Q: What does r²SCAN+rVV10 give for a C atom (in C5H7O2; bonded to O and 2 C; one of 2 alike) of reacted acetylacetone (enol) (split into C5H7O2 (on Ga) and H (on O)) on adsorbate-free β-Ga$_{2}$O$_{3}$(010) (at a coverage of 0.73/nm²) (remark: the surface is metastable, as it has a lower form; other products may be lower)?
A: The carbon–oxygen bond length is 1.28 angstrom, the min. C-C bond distance is 1.39 angstrom, the largest bonded C–C distance is 1.50 angstrom and the height h above the top non-H atom of the adsorbate-free slab is 3.0 angstrom.

Task: estimate the CCSD(T)//ωB97X-D3(BJ) result for the gas-phase dissociative electron attachment e⁻ + SnMe3(SiH3) → SnMe3⁻ + SiH3 (remark: not checked against measurements).
Answer: E$_{th}$ (thermochemical, 0 K) 1.26 eV

Task: estimate the ωB97M-V//ωB97X-D3(BJ) result for gaseous Ru(Me-amd)2(CO) (name: carbonylbis(N,N'-dimethylacetamidinato)ruthenium).
Answer: weight of N-centered 2p orbitals in the vertical-ionization hole orbital 57 %, weight of Ru-centered 4d orbitals in the vertical-ionization hole orbital 28 %, weight of H-centered 1s orbitals in the vertical-ionization hole orbital 6 %, weight of O-centered 2p orbitals in the vertical-ionization hole orbital 4 % and r$_{rms}$ (ionized orbital, vertical ionization) 2.2 angstrom

Task: estimate the r²SCAN + spin-orbit coupling result for orthorhombic Ti$_{3}$B$_{4}$ [#71] (remark: not checked against measurements).
Answer: G/A (ballistic) across (001) 0.404 ×10¹⁵ S/m², G/A (ballistic) across (100) 0.723 ×10¹⁵ S/m², G/A (ballistic) across (010) 0.417 ×10¹⁵ S/m², G/A (ballistic) across (110) 0.616 ×10¹⁵ S/m², G/A (ballistic) across (101) 0.712 ×10¹⁵ S/m² and G/A (ballistic) across (011) 0.421 ×10¹⁵ S/m²

Q: What does rev-vdW-DF2 give for the reaction CH$_{3}$C(O)CHC(CH$_{2}$)O* + O* → CH$_{2}$C(O)CHC(CH$_{2}$)O* + OH* on the Pt(111) surface (remark: not checked against measurements)?
A: The reaction energy at infinite separation of the adsorbed species is -0.05 eV.

Task: estimate the RPBE//rev-vdW-DF2 result for the reaction Mo((CH3)3CN)2(N(CH3)2)2(g) + 6 O2(g) → Mo(s) + 12 CO(g) + 15 H2(g) + 2 N2(g) (remark: this method missed its lab check, putting depositions too far uphill).
Answer: electronic energy of reaction -5.48 eV, ΔG$_{rxn}$ (200 °C, each gas at 1 bar) -23.46 eV, ΔG$_{rxn}$ (300 °C, each gas at 1 bar) -26.45 eV and ΔG$_{rxn}$ (400 °C, each gas at 1 bar) -29.48 eV

Task: estimate the harmonic transition-state theory on optB88-vdW//rev-vdW-DF2 result for the elementary step SiFI* + * → SiF* + I* on NbSi$_{2}$(10$\bar{1}$2) with Si termination (remark: the same calculation in rev-vdW-DF2 missed its lab check on barriers).
Answer: base-10 logarithm of the forward reaction rate constant in s⁻¹ at 200 °C 11.6, base-10 logarithm of the forward reaction rate constant in s⁻¹ at 300 °C 11.7, base-10 logarithm of the forward reaction rate constant in s⁻¹ at 400 °C 11.8 and log10 of the reverse rate constant in s⁻¹ at 300 °C, per site at unit coverages 4.5

Q: What does r²SCAN ΔSCF on r²SCAN+rVV10 geometries give for a C atom (in CH3; bonded to 3 H, and to Al of the surface) of reacted InMe3 (split into C2H6In (on O) and CH3 (on Al)) on amorphous Al2O3 with 7.2 OH per nm² (coverage 0.90 per nm²) (remark: its lab check passed, but had no case like this; one small patch, and a learned potential made the glass; the surface is metastable, as it has a lower form; other products may be lower)?
A: The E$_{B}$(C 1s) (adsorbate-free surface E$_{vac}$ = 0, calibrated to one experimental line) is 287.85 eV.

Q: What does PBE0-D3(BJ) on r²SCAN+rVV10 geometries give for the reaction Si-O + H2O → Si-OH + H-O of one molecule with one Si-O bond in bond-switching model of amorphous SiO$_{2}$ at normal density (a single typical 1.6 Å bond between the attacked Si (bound to 4 O) and the leaving O (bound to 2 Si, bond angle 156°)) (remark: not checked against measurements; the glass is a bond-switching model)?
A: The energy of the pre-reaction complex relative to the gas-phase molecule and the bare glass is -0.44 eV.

Task: estimate the HSE06 result for orthorhombic W$_{2}$CoB$_{2}$ [#71] (r2SCAN-optimized geometry with lattice parameters a < b < c).
Answer: v$_{F}$ (Fermi-surface average) 5.24 ×10⁵ m/s

Q: What does rev-vdW-DF2 give for SiHF$_{3}$ on Si-terminated Mo$_{5}$Si$_{3}$(110) (remark: this method missed its lab check on binding energies; some starts fell apart, so it may be short-lived)?
A: The harmonic Gibbs free energy of adsorption at 10 Pa and 200 °C is 0.86 eV, the harmonic Gibbs free energy of adsorption at 10 Pa and 300 °C is 1.08 eV and the harmonic Gibbs free energy of adsorption at 10 Pa and 400 °C is 1.29 eV.

Q: What does r²SCAN on HSE06 geometries give for an oxygen-vacancy complex (O$_{\mathrm{C}}$–V$_{\mathrm{C}}$) in cubic C [#227] (charge -1, spin 3/2, about Cs symmetry, nucleus: C with 4 C at 1.53 to 1.55 Å, 2.35 Å from the atom with the most spin) (remark: the ground state is unsure)?
A: The Voronoi spin population of the atom is 0.033 electrons.